Computed values

SiH2I2* → SiH2I* + I* on Si-terminated PtSi(011) (b < a < c) with 15.8 Si nm⁻² preadsorbed (surface cell area 1.58 nm²) was studied in RPBE//rev-vdW-DF2 (remark: the search may have missed a lower arrangement of the layer; it binds differently on the clean surface), where its coverage-induced shift of the transition-state energy from its clean-surface value, both relative to the gas phase equals 0.19 eV.
the first transition state in the aqueous cleavage of the Si-Ge bond of Si(OH)2F-GeH3 (a cluster model of SiGe) by water (3 further explicit waters, in pure water, associative path; at this point: Si-O forms and 2 H transfers) was studied in ωB97M-V/SMD//B3LYP-D4, where its bond order (Wiberg) of the Si–Ge linkage to the departing fragment equals 0.83, its partial charge on the central Si from IAO population analysis equals 1.62 e, its IAO atomic charge on the departing Ge atom equals 0.07 e and its Wiberg index of the developing Si···O bond equals 0.51.
Within LAK on r²SCAN geometries, a Ga atom (bonded to 5 O; 2.48 Å from the defect) at interstitial H (charge +1; as a hydroxyl; nearest metals Ga at 2.5 Å, Ga at 2.6 Å, Ga at 2.7 Å, Zn at 2.9 Å and Ga at 2.9 Å) in amorphous Ga-Zn-O with Ga:Zn = 2:1 (remark: such values missed their lab check; a learned potential made the glass; includes a lasting rearrangement of the glass) is found to have a C_Q (e²qQ/h) of ⁷¹Ga of 10.4 MHz.
Within DD-RSH-CAM, W on the Zr site in ZrSiO4 (zirconium silicate) (I4_1/amd, no. 141) (remark: spin-orbit coupling matters here, and is left out; less sure for a partly filled d or f shell; the carriers may be the host's own; a charge may not be stable) is found to have an acceptor ionization energy (0/-) of 6.05 eV, a trap depth E_c − E_t (0/-) of 1.94 eV, a trap level E_t − E_v (-/2-) of 7.47 eV and a trap depth E_c − E_t (-/2-) of 0.53 eV.